First-principles data

compound; symmetry; theory; remark; electron effective mass [m0]
InBNAs; Amm2; AK13; -; 0.36
GaAlLi₂I₈; C2; PBEsol+D3(BJ); doubtful; 2.46
La₄SrBa₂O₉; R3; DFT (PBEsol); -; 0.56
TaYBa₂O₆; C2/m; hybrid DFT (HSE06); -; 0.61
ordered AlP₀.₄As₀.₆; C2; r2SCAN+D3(BJ)-ATM; doubtful; 0.32
SiBiS₃; P3̄1m; DFT (LDA); -; 0.37
Al₃Ga₂Sb₃As₂; Imm2; DFT (PBEsol); -; 0.07
Cs2Rb2OAt2; I4/mmm; DFT (r2SCAN); -; 0.31
Sc₂S₂Te; Immm; DFT (r2SCAN); -; 0.71
BiLaO₄; I4₁/a; DFT (PBEsol); -; 0.41
Ba2LiAuO4; P4/mmm; SCAN+rVV10; -; 0.36
Cd₃ZnSe₂Te₂; Cmm2; DFT (PBEsol); -; 0.05